Simulation summary

compound; symmetry; system; theory; remark; result
MnTe2; P-3m1; Ga substituting for Mn, 1 in 9; DFT-LDA; doubtful: it includes the strain energy of another functional's geometry; substitution energy -0.24 eV
Cd₃S₅Se₃Zn₅; Pm; Mg_{Zn} defect (site 3 of 5), 1 in 10; r2SCAN meta-GGA; -; "lattice constant a 6.959 Å; lattice constant b 4.009 Å; lattice constant c 13.42 Å; mean distance from the doped site to its 4 nearest neighbours 2.473 Å; change in volume per atom 0.908 %"